DFT results

| Formula | Symmetry | Case | Theory | Density of states within about 0.2 eV of the Fermi energy [states/eV per atom] | DOS spin polarization near E_F [%] | Largest atomic spin magnetic moment [μ_B] |
|---|---|---|---|---|---|---|
| Rh3Co5 | I-4m2 | on the lattice of Rh3Ir5 | DFT (PBEsol) | 1.550 | -48.54 | 2.006 |